Simulation summary

Compound, System, Method, Remark, Reaction energy of the ligand's uptake [eV]
α-AlF3(01-12) plus one AlF3 unit, "reaction Al(OiPr)* + F* + iPrOH(g) → Al(OiPr)2* + HF(g) at the added Al atom (originally bonded to 5 F), periodic surface cell, 1.92 nm² in area", ωB97M-V//r²SCAN+rVV10, not checked against measurements, -0.18